{"formula": "trigonal Ca2MgS3", "sg": "P-3m1", "case": "at T = 300 K", "xc": "r2SCAN", "κL,a [W/m-K]": 8.3, "b-axis lattice thermal conductivity [W/m-K]": 8.3, "lattice part of the thermal conductivity along c [W/m-K]": 10}
{"formula": "trigonal LiMgAlF6", "sg": "P321", "case": "at T = 600 K", "xc": "r2SCAN", "κL,a [W/m-K]": 3.3, "b-axis lattice thermal conductivity [W/m-K]": 3.3, "lattice part of the thermal conductivity along c [W/m-K]": 3.1}
{"formula": "orthorhombic K3LuSb2", "sg": "Ibam", "case": "at T = 300 K", "xc": "r2SCAN+rVV10", "lattice thermal conductivity [W/m-K]": 0.77, "lattice thermal conductivity without isotope scattering [W/m-K]": 0.77, "κ_lat (grain size 100 nm) [W/m-K]": 0.62, "lattice thermal diffusivity (D_lat) [mm²/s]": 0.77, "heat capacity at constant volume (Cv) [MJ/(m³ K)]": 1.00, "heat-capacity-weighted mean anharmonic linewidth relative to frequency (%)": 3.9}
{"formula": "Ca3CrN3", "sg": "Cmcm", "case": "at 300 K", "xc": "r2SCAN", "lattice thermal conductivity [W/m-K]": 8.7, "lattice thermal conductivity without isotope scattering [W/m-K]": 8.8, "κ_lat (grain size 100 nm) [W/m-K]": 5.5, "lattice thermal diffusivity (D_lat) [mm²/s]": 4.0, "heat capacity at constant volume (Cv) [MJ/(m³ K)]": 2.17, "heat-capacity-weighted mean anharmonic linewidth relative to frequency (%)": 1.4}
{"formula": "monoclinic La2FeGaO6", "sg": "P2_1/c", "case": "at T = 600 K", "xc": "r2SCAN+U", "κL,a [W/m-K]": 2.9, "b-axis lattice thermal conductivity [W/m-K]": 2.5, "lattice part of the thermal conductivity along c [W/m-K]": 2.6}
{"formula": "tetragonal Sc11Ge10", "sg": "I4/mmm", "case": "at T = 600 K", "xc": "r2SCAN", "remark": "metallic, and in good metals electrons carry most of the heat; the lattice part leaves out scattering by electrons, so may be too high", "κL,a [W/m-K]": 1.3, "b-axis lattice thermal conductivity [W/m-K]": 1.3, "lattice part of the thermal conductivity along c [W/m-K]": 0.99}
{"formula": "orthorhombic BaCaMgAsP", "sg": "Cmc2_1", "case": "at T = 300 K", "xc": "r2SCAN+rVV10", "lattice thermal conductivity [W/m-K]": 2.7, "lattice thermal conductivity without isotope scattering [W/m-K]": 2.8, "κ_lat (grain size 100 nm) [W/m-K]": 1.9, "lattice thermal diffusivity (D_lat) [mm²/s]": 1.9, "heat capacity at constant volume (Cv) [MJ/(m³ K)]": 1.43, "heat-capacity-weighted mean anharmonic linewidth relative to frequency (%)": 1.5}
{"formula": "orthorhombic FeSeS", "sg": "Pmn2_1", "case": "at T = 300 K", "xc": "r2SCAN", "κL,a [W/m-K]": 32, "b-axis lattice thermal conductivity [W/m-K]": 23, "lattice part of the thermal conductivity along c [W/m-K]": 24}
{"formula": "tetragonal LiMnAs", "sg": "P4/nmm", "case": "at T = 300 K", "xc": "r2SCAN", "κL,a [W/m-K]": 11, "b-axis lattice thermal conductivity [W/m-K]": 11, "lattice part of the thermal conductivity along c [W/m-K]": 6.3}
{"formula": "LiLa2OsO6", "sg": "P21/c", "case": "at 300 K", "xc": "r2SCAN", "lattice thermal conductivity [W/m-K]": 3.3, "lattice thermal conductivity without isotope scattering [W/m-K]": 3.3, "κ_lat (grain size 100 nm) [W/m-K]": 2.3, "lattice thermal diffusivity (D_lat) [mm²/s]": 1.2, "heat capacity at constant volume (Cv) [MJ/(m³ K)]": 2.67, "heat-capacity-weighted mean anharmonic linewidth relative to frequency (%)": 3.4}
{"formula": "orthorhombic Ca3Ga2P4", "sg": "Pnnm", "case": "at T = 300 K", "xc": "r2SCAN", "lattice thermal conductivity [W/m-K]": 3.6, "lattice thermal conductivity without isotope scattering [W/m-K]": 3.7, "κ_lat (grain size 100 nm) [W/m-K]": 2.5, "lattice thermal diffusivity (D_lat) [mm²/s]": 2.1, "heat capacity at constant volume (Cv) [MJ/(m³ K)]": 1.71, "heat-capacity-weighted mean anharmonic linewidth relative to frequency (%)": 1.6}
{"formula": "orthorhombic Sr3Ga2N4", "sg": "Pnna", "case": "at T = 300 K", "xc": "r2SCAN", "κL,a [W/m-K]": 2.6, "b-axis lattice thermal conductivity [W/m-K]": 3.1, "lattice part of the thermal conductivity along c [W/m-K]": 2.2}